Simulation summary

According to rev-vdW-DF2, CHCCH adsorbed on Mo(111) has a Bader charge on the adsorbate (net) of -1.68 e, an adsorbate-induced work function change, one adsorbate per 1.2 nm² of -0.12 eV and a highest unscaled harmonic adsorbate frequency ω_max of 2945 cm-1.
At the r²SCAN+rVV10 level, ZrCp(NMe2)3 adsorbed on amorphous SiO2 with 4.1 OH per nm² (coverage 0.69 per nm², intact) (remark: one small patch, and a learned potential made the glass; the surface is metastable, as it has a lower form; at best metastable, as a reacted form is lower in r2SCAN+rVV10) shows a Bader charge on the adsorbate (net, positive for electron loss) of 0.20 e and a vacuum-level change caused by the adsorbate of -0.85 eV.
At the r²SCAN+rVV10 level, BH3 adsorbed on Ru(0001) precovered with 1 ML H in fcc hollows (coverage 0.99 per nm², intact) (remark: a bond of the surface opens) shows a Bader charge on the adsorbate (net, positive for electron loss) of 0.16 e and an adsorbate-induced work-function shift, Δφ of -0.28 eV.